Task: estimate the PET-OMat-S (machine-learned potential) result for As1 K4 Na2 P1 (P6̄m2).
Answer: bulk modulus B 15 GPa

Task: estimate the GGA-PBEsol result for Be1 Cu2 S1 Se3 Sn1 (P1).
Answer: bulk modulus B 73 GPa

Q: What does GGA-PBEsol give for Br1 Cd1 Cl1 O2 Sr2 (I4mm)?
A: The bulk modulus B is 60 GPa.

Q: What does GGA-PBEsol give for Mg2 Se1 Te1 (R3̄m)?
A: The bulk modulus B is 57 GPa.